crystal & symmetry & case & theory & remark & result \\
\hline
orthorhombic Al3GaP2As2 & #38 & Ge_As defect, sublattice concentration 1/8 & HSE06 & - & theoretical max. energy gap near EF 1.234 eV; theoretical HOMO-LUMO gap 0.000 eV \\
tetragonal ThLa2CaN4 & #139 & Ce_Th defect, sublattice concentration 1/4 & GGA-PBEsol & - & substitutional energy 0.6 eV \\
orthorhombic Ga2Ta4C (100) & #55 & 7.2 Å thick film & GGA-PBEsol & - & DOS near EF (about ±0.2 eV) 0.667 states/eV per atom \\
H6AsNO4 & I-42d & P substituting for N, 1 in 4 & HSE06 & - & theoretical max. energy gap near EF 6.145 eV; theoretical HOMO-LUMO gap 6.145 eV \\
cubic SnAgMg & #216 & - & r²SCAN+SOC & - & DOS near EF (about ±0.2 eV) 0.346 states/eV per atom; average vF 9.905 10⁵ m/s \\
tetragonal Mo2NbVO10 & #99 & neutral Vac_Mo defect, vs. pure elements, 28 atoms/cell & HSE06 & doubtful: it includes the strain energy of another functional's geometry & ΔEf 9.7 eV \\
Rb2NaMnF6 & - & (100) film, about 12 Å thick, with Cl for the outermost F & HSE12 & - & net magnetic moment μ 0.4 μB per atom \\
tetragonal RhMnHf2 & #123 & - & PET-OMat-S (machine-learned potential) & - & softest optical mode frequency at q = 0 (negative if unstable) 82.58 1/cm \\
CrB-type ScSi & Cmcm & Fe substituting for Sc, 1 in 14 & HSE06 & - & substitutional energy 2.5 eV \\
trigonal AlIn3P2As2 & #156 & neutral Al_i defect, vs. pure elements, 32 atoms/cell & WC & doubtful: it includes the strain energy of another functional's geometry & ΔEf 1.9 eV \\
BaNb2O6 & C2/m & (010) surface, 7.8 Å film & HSE06 & - & ionisation energy 7.2 eV \\
hexagonal In3NiRh2Mg3 & #189 & neutral In_Mg defect, vs. pure elements, 27 atoms/cell & MACE-MPA-0 (machine-learned potential) & - & ΔEf 0.2 eV \\
trigonal V2Mo2S3Te5 & #156 & Sb_Mo defect (site 1 of 2), sublattice concentration 1/6 & rVV10 & - & lattice constant a 3.533 Å; lattice constant c 26.50 Å; average of the 6 shortest interatomic distances from the doping site 2.871 Å; volumetric strain based on volume per atom 3.333 % \\
orthorhombic ZnCd4S4Se (010) & #44 & 4.1 Å thick film & GGA-PBEsol & - & ionisation energy 5.8 eV \\
tetragonal Zn3MnTe4 & #111 & - & MS1 & - & largest on-site spin moment 4.305 Bohr magnetons \\
orthorhombic Ti3WO8 & #25 & neutral F_i defect, 24-site supercell & GGA-PBEsol & - & DOS near EF (about ±0.4 eV) 0.426 states/eV per atom; spin polarisation near the Fermi level 18.17 %; net spin magnetization integrated over the cell 1.658 Bohr magnetons; largest on-site spin moment 0.244 Bohr magnetons \\
rhombohedral GaNi2La & #166 & Fe_Ni defect, sublattice concentration 1/16 & GGA-PBEsol & - & substitutional energy 0.9 eV \\
wurtzite MgTe & - & Y_Mg defect, sublattice concentration 1/24 & DD-r²SCANH & - & net spin magnetization integrated over the cell 1 Bohr magnetons \\
orthorhombic Ga2NiO4 & #74 & F_O defect (next to 3 Ga and 1 Ni), sublattice concentration 1/16 & r²SCAN & not the ground state & substitutional energy 1.3 eV \\
monoclinic AuTe2Cl (010) & #8 & 8.0 Å thick film & vdW-DF2 & doubtful: it includes the strain energy of another functional's geometry & E_surf 0.3 J m⁻² \\
Cu2HgSiSe2Te2 & Aem2 & - & r²SCANh & - & theoretical electronic band gap 1.1 eV \\
ScSe2 & - & (001) surface slab, ~10 Å thick & HSE06 & - & theoretical minimum vertical band gap 2.043 eV \\
tetragonal Mo5W4 & #139 & Re_W defect, sublattice concentration 1/12 & GGA-PBEsol & - & substitutional energy 0.2 eV \\
tetragonal MoTi4N4 (100) & #87 & 6.6 Å thick film & HISS & - & theoretical electronic band gap 0.0 eV \\
orthorhombic SnPtSe (100) & #29 & 6.3 Å thick film & HSE06 & - & theoretical minimum vertical band gap 0.723 eV \\
tetragonal GaZn2LiO4 & #121 & Cu_Zn defect, sublattice concentration 1/8 & GGA-PBEsol & - & net spin magnetization integrated over the cell 1 Bohr magnetons; largest on-site spin moment 0.575 Bohr magnetons \\
RbScTe2 & P63/mmc & - & HSE06 & - & atomic volume 34 Å3/atom \\
orthorhombic Nb2Ti (001) & #63 & 7.1 Å thick film & GGA-PBEsol & - & work function φ 4.8 eV \\
tetragonal CuNi (001) & #141 & 8.7 Å thick film & r²SCAN & doubtful & work function φ 4.8 eV \\
TlCoB2O6 & R-3 & Ni substituting for Co, 1 in 4 & r²SCAN & doubtful: the cells may be in different spin or electronic states, so their differences needn't come from the stated change & theoretical max. energy gap near EF 1.007 eV; theoretical HOMO-LUMO gap 0.000 eV \\
trigonal Zr2HfSSe5 & #156 & Br_Se defect (site 3 of 5), sublattice concentration 1/20 & r²SCAN+rVV10 & - & theoretical HOMO-LUMO gap 0.000 eV \\
tetragonal K2TeBr4I2 & #87 & - & LDA & - & theoretical max. energy gap near EF 1.755 eV; theoretical HOMO-LUMO gap 1.755 eV \\